DFT-r2SCAN run on In5B2N7 (R3m, rhombohedral) finished: computed smallest direct gap = 0.367 eV
PET-OMAD-S (machine-learned potential) run on TiSiC2 (P6_3mc, hexagonal) finished: cell volume per atom = 11.6 Å^3/atom